Simulation summary

## Zn5Cu3 (P4/mmm, #123)
DFT-PBEsol results
elastic constant C33: 126.8 GPa
elastic constant C44: 82.84 GPa
Poisson's ratio (Hill average): 0.373
longitudinal speed of sound in a polycrystal: 4.479 km/s
transverse speed of sound in a polycrystal: 2.018 km/s
elastic Debye temperature: 290.6 K

## La2PtSe (P4/mmm, #123)
DFT-PBEsol results
formation energy: -1.45 eV per atom